First-principles data

| compound | symmetry | theory | result |
|---|---|---|---|
| RhTaMoO7 (rhodium tantalum molybdenum oxide) | #2 | r²SCAN+rVV10 | crystal density 7.30 g/cm3; energy relative to competing phases 16 meV per atom; cohesive energy 6.17 eV atom⁻¹ |
| Ni3BiN (nickel bismuth nitride) | #129 | r²SCAN+rVV10 | crystal density 9.33 g/cm3; energy relative to competing phases 4 meV per atom; cohesive energy 4.42 eV atom⁻¹; density of states at the Fermi level 0.64 per eV per atom |
| SrP2Se6 | I4/mcm | DFT (r2SCAN) | crystal density 4.22 g/cm3; energy relative to competing phases 38 meV per atom; cohesive energy 3.26 eV atom⁻¹ |
| W5Si2 (tungsten silicide) | #123 | DFT (r2SCAN) | crystal density 15.59 g/cm3; energy relative to competing phases 13 meV per atom; cohesive energy 7.15 eV atom⁻¹; density of states at the Fermi level 0.32 per eV per atom |